Simulation summary

When isolated Nb_ad on pseudomorphic Nb_2ML/Mo(110) is calculated with transition-state theory on PBEsol with r2SCAN+rVV10's prefactor (remark: not checked against measurements; functionals disagree on its spin; the added element's arrangement is assumed), the hop frequency per pathway in the easiest direction at 25 °C is 1.2e+09 s⁻¹, the hop frequency per pathway in the easiest direction at 100 °C is 5.2e+09 s⁻¹, the hop frequency per pathway in the easiest direction at 250 °C is 2.8e+10 s⁻¹ and the hop frequency per pathway in the easiest direction at 400 °C is 7.1e+10 s⁻¹.

When a single Cu adatom on Cu(110) is calculated with transition-state theory on RPBE with r2SCAN+rVV10's prefactor (remark: the same calculation in r2SCAN+rVV10 missed its lab check on barriers), the hop frequency per pathway in the easiest direction at 25 °C is 6.7e+07 s⁻¹, the hop frequency per pathway in the easiest direction at 100 °C is 5.5e+08 s⁻¹, the hop frequency per pathway in the easiest direction at 250 °C is 6.1e+09 s⁻¹ and the hop frequency per pathway in the easiest direction at 400 °C is 2.3e+10 s⁻¹.

When a Rh monomer on W(110) is calculated with transition-state theory on RPBE with r2SCAN+rVV10's prefactor (remark: the same calculation in r2SCAN+rVV10 missed its lab check on barriers), the hop frequency per pathway in the easiest direction at 25 °C is 3.2 s⁻¹, the hop frequency per pathway in the easiest direction at 100 °C is 720 s⁻¹, the hop frequency per pathway in the easiest direction at 250 °C is 340000 s⁻¹ and the hop frequency per pathway in the easiest direction at 400 °C is 1e+07 s⁻¹.

When an adsorbed Zr monomer on graphene is calculated with transition-state theory on r2SCAN+rVV10 (remark: this method missed its lab check on barriers), the hop frequency per pathway in the easiest direction at 25 °C is 310000 s⁻¹, the hop frequency per pathway in the easiest direction at 100 °C is 1e+07 s⁻¹, the hop frequency per pathway in the easiest direction at 250 °C is 5.7e+08 s⁻¹ and the hop frequency per pathway in the easiest direction at 400 °C is 5.2e+09 s⁻¹.